{"compound": "ordered Cd₀.₃₇₅Mg₀.₆₂₅Se₀.₅Te₀.₅", "space_group": "R3m", "method": "PBEsol", "electron effective mass [m0]": 0.14}
{"compound": "Li7TaO6", "space_group": "R3", "system": "+1.5% shear strain between [11-20] and [1-100]", "method": "DD-r²SCANH", "calculated bandgap [eV]": 7.58}